Simulation summary

ωB97X-D3(BJ) predicts that the gas-phase protolysis GaF3 + CH3SH → Ga(CH3S)F2 + HF has an activation entropy at 298 K and 1 bar relative to the separated reactants on the singlet surface of -153.3 J/(mol K) and a zero-point energy correction to the activation enthalpy from separated reactants (singlet pathway) of -1.1 kJ/mol.

ωB97X-D3(BJ) predicts that the gas-phase protolysis of the rhodium hexafluoroacetylacetonate Rh(hfac)(CO)2 by HCl to RhCl(CO)2 + enol Hhfac (Hhfac: hexafluoroacetylacetone (enol), hfac: hexafluoroacetylacetonate) has an activation entropy at 298 K and 1 bar relative to the separated reactants on the singlet surface of -130.3 J/(mol K) and a zero-point energy correction to the activation enthalpy from separated reactants (singlet pathway) of 0.9 kJ/mol.

ωB97X-D3(BJ) gives the gas-phase protolysis MoOCl3 + HN(CH3)2 → MoO(N(CH3)2)Cl2 + HCl a molar activation entropy from infinitely separated reactants along the doublet reaction path at 1 bar and 298 K of -182.7 J/(mol K) and a zero-point vibrational energy contribution to the enthalpy of activation from separated reactants along the doublet path of -7.9 kJ/mol.

ωB97X-D3(BJ) gives the vapor-phase protolysis Ir(cod)Cp + N2H4 -> Ir(NH2NH)(cod) + CpH (cod: 1,5-cyclooctadiene) an activation entropy at 298 K and 1 bar relative to the separated reactants on the singlet surface of -180.4 J/(mol K) and a zero-point energy correction to the activation enthalpy from separated reactants (singlet pathway) of -5.1 kJ/mol.

ωB97X-D3(BJ) predicts that the protolysis of Al(CH3CH(CH3)O)(CH3)2 by PH3 in the gas phase, giving Al(CH3)2(PH2) and CH3CH(CH3)OH has an activation entropy at 298 K and 1 bar relative to the separated reactants on the singlet surface of -167.0 J/(mol K) and a zero-point energy correction to the activation enthalpy from separated reactants (singlet pathway) of -0.2 kJ/mol.

ωB97X-D3(BJ) predicts that the vapor-phase conversion of ZrCl4 and GeH4 into ZrHCl3 and GeH3Cl by exchange of ligands has an activation entropy at 298 K and 1 bar relative to the separated reactants on the singlet surface of -138.2 J/(mol K) and a zero-point energy correction to the activation enthalpy from separated reactants (singlet pathway) of 6.1 kJ/mol.

ωB97X-D3(BJ) predicts that the gas-phase abstraction Ti(CH3CH(CH3)O)4 + CH3 → Ti(CH3CH(CH2)O)(CH3CH(CH3)O)3 + CH4 has a molar activation entropy from infinitely separated reactants along the doublet reaction path at 1 bar and 298 K of -147.2 J/(mol K) and a zero-point vibrational energy contribution to the enthalpy of activation from separated reactants along the doublet path of -2.2 kJ/mol.

ωB97X-D3(BJ) predicts that the gas-phase formation of BCl2CH3 and CH4 from BCl(CH3)2 and HCl by protonolysis has an activation entropy at 298 K and 1 bar relative to the separated reactants on the singlet surface of -155.1 J/(mol K) and a zero-point energy correction to the activation enthalpy from separated reactants (singlet pathway) of 4.3 kJ/mol.

ωB97X-D3(BJ) gives the gas-phase protolysis HfCl4 + HBr → HfBrCl3 + HCl an activation entropy at 298 K and 1 bar relative to the separated reactants on the singlet surface of -133.0 J/(mol K) and a zero-point energy correction to the activation enthalpy from separated reactants (singlet pathway) of -2.4 kJ/mol.

ωB97X-D3(BJ) gives the vapor-phase conversion of Ga(CH3)3 and BBr3 into Ga(CH3)2Br and BBr2CH3 by exchange of ligands an activation entropy at 298 K and 1 bar relative to the separated reactants on the singlet surface of -179.0 J/(mol K) and a zero-point energy correction to the activation enthalpy from separated reactants (singlet pathway) of 5.8 kJ/mol.

ωB97X-D3(BJ) predicts that the abstraction reaction Si(OCH3)4 + OH → Si(OCH2)(OCH3)3 + H2O in the gas phase has a molar activation entropy from infinitely separated reactants along the doublet reaction path at 1 bar and 298 K of -136.2 J/(mol K) and a zero-point vibrational energy contribution to the enthalpy of activation from separated reactants along the doublet path of -2.7 kJ/mol.

ωB97X-D3(BJ) predicts that the gas-phase oxidative addition Rh(acac)(cod) + N2H4 → Rh(acac)(NH2)2(cod) (acac: acetylacetonate, cod: 1,5-cyclooctadiene) (remark: spin-contaminated) has an activation entropy at 298 K and 1 bar relative to the separated reactants on the singlet surface of -169.9 J/(mol K) and a zero-point energy correction to the activation enthalpy from separated reactants (singlet pathway) of -4.4 kJ/mol.

ωB97X-D3(BJ) predicts that the gas-phase silylation reaction ZrCl4 + Si2Cl6 → Zr(SiCl3)Cl3 + SiCl4 has an activation entropy at 298 K and 1 bar relative to the separated reactants on the singlet surface of -187.3 J/(mol K) and a zero-point energy correction to the activation enthalpy from separated reactants (singlet pathway) of 2.8 kJ/mol.

ωB97X-D3(BJ) predicts that the gas-phase reaction MoO2Br2 + Si(NH2)(OSiH3)3 → MoO(OSi(OSiH3)3)(NH2)Br2 (second reactant: a molecular model of an amino group on oxide; surface modeled: silicon oxynitride) (remark: another of the model's groups binds in the highest saddle, which may lie too low) has an activation entropy at 298 K and 1 bar relative to the separated reactants on the singlet surface of -257.1 J/(mol K) and a zero-point energy correction to the activation enthalpy from separated reactants (singlet pathway) of 12.6 kJ/mol.

ωB97X-D3(BJ) gives the gas-phase silylation reaction SiH2I2 + SiH2Cl2 → SiHCl2SiHI2 + H2 an activation entropy at 298 K and 1 bar relative to the separated reactants on the singlet surface of -159.8 J/(mol K) and a zero-point energy correction to the activation enthalpy from separated reactants (singlet pathway) of -4.5 kJ/mol.

ωB97X-D3(BJ) predicts that the gas-phase protolysis Hf(N(CH3)2)4 + (CH3)3CNH2 → Hf((CH3)3CNH)(N(CH3)2)3 + HN(CH3)2 has an activation entropy at 298 K and 1 bar relative to the separated reactants on the singlet surface of -206.2 J/(mol K) and a zero-point energy correction to the activation enthalpy from separated reactants (singlet pathway) of -2.5 kJ/mol.

ωB97X-D3(BJ) predicts that the gas-phase oxidative addition Rh(acac)(CO) + H2S → RhH(acac)(SH)(CO) (acac: acetylacetonate) has an activation entropy at 298 K and 1 bar relative to the separated reactants on the singlet surface of -157.5 J/(mol K) and a zero-point energy correction to the activation enthalpy from separated reactants (singlet pathway) of 3.9 kJ/mol.

ωB97X-D3(BJ) predicts that the gas-phase formation of SiHCl2SCH3 and H2 from SiH2Cl2 and CH3SH by protonolysis has an activation entropy at 298 K and 1 bar relative to the separated reactants on the singlet surface of -160.1 J/(mol K) and a zero-point energy correction to the activation enthalpy from separated reactants (singlet pathway) of -3.6 kJ/mol.

ωB97X-D3(BJ) predicts that the gas-phase protolysis WF6 + CH3SH → W(CH3S)F5 + HF has an activation entropy at 298 K and 1 bar relative to the separated reactants on the singlet surface of -162.4 J/(mol K) and a zero-point energy correction to the activation enthalpy from separated reactants (singlet pathway) of 1.0 kJ/mol.

ωB97X-D3(BJ) predicts that the gas-phase protolysis WBr5 + HCOOH → W(HCOO)Br4 + HBr has a molar activation entropy from infinitely separated reactants along the doublet reaction path at 1 bar and 298 K of -161.7 J/(mol K) and a zero-point vibrational energy contribution to the enthalpy of activation from separated reactants along the doublet path of -9.6 kJ/mol.

ωB97X-D3(BJ) gives the gas-phase reaction CoCp2 + Si(NH2)4 → Co(NH2)Cp + Si(NH2)3(cyclo[CHCHCHCHCH]) (second reactant: a molecular model of an amino group; surface modeled: silicon nitride) (remark: another of the model's groups binds in the highest saddle, which may lie too low) a quartet-path activation entropy (298 K, 1 bar) relative to the isolated reactants of -170.4 J/(mol K) and a change in zero-point energy from the separated reactants to the quartet-path transition state of 10.2 kJ/mol.

ωB97X-D3(BJ) gives the abstraction reaction Pt(CH3)2(CO)2 + CH3 → Pt(CH2)(CH3)(CO)2 + CH4 in the gas phase a molar activation entropy from infinitely separated reactants along the doublet reaction path at 1 bar and 298 K of -133.8 J/(mol K) and a zero-point vibrational energy contribution to the enthalpy of activation from separated reactants along the doublet path of -2.0 kJ/mol.

ωB97X-D3(BJ) predicts that the gas-phase formation of MoOClI3 and HCl from MoOCl2I2 and HI by protonolysis has an activation entropy at 298 K and 1 bar relative to the separated reactants on the singlet surface of -161.7 J/(mol K) and a zero-point energy correction to the activation enthalpy from separated reactants (singlet pathway) of 0.6 kJ/mol.

ωB97X-D3(BJ) gives the gas-phase oxidative addition WCp2 + HF → WHCp2F an entropy change from separated reactants to the triplet-path TS at 298 K and 1 bar of -131.6 J/(mol K) and a ZPE term in the triplet-channel enthalpy barrier referenced to infinitely separated reactants of 2.0 kJ/mol.

ωB97X-D3(BJ) gives the gas-phase abstraction by NH2 from Cu(iPr-amd), giving Cu(CH3CH(CH2)NC(CH3)NCH(CH3)CH3) and NH3 (iPr-amd: N,N'-diisopropylacetamidinate) a molar activation entropy from infinitely separated reactants along the doublet reaction path at 1 bar and 298 K of -162.4 J/(mol K) and a zero-point vibrational energy contribution to the enthalpy of activation from separated reactants along the doublet path of 0.6 kJ/mol.

ωB97X-D3(BJ) gives the gas-phase protolysis RhCl3 + HN(CH3)2 → Rh(N(CH3)2)Cl2 + HCl (remark: a ground state's spin is unsure) an entropy change from separated reactants to the triplet-path TS at 298 K and 1 bar of -159.2 J/(mol K) and a ZPE term in the triplet-channel enthalpy barrier referenced to infinitely separated reactants of -8.9 kJ/mol.